Calculated properties

MgCu₂SnTe₄ [I4̄2m] by rSCAN -> computed Eg^dir 0.364 eV